WMoSe6 (C2/m) by GAM → mixing enthalpy with respect to Im-3 WSe3 and Im-3 MoSe3 0.976 meV per atom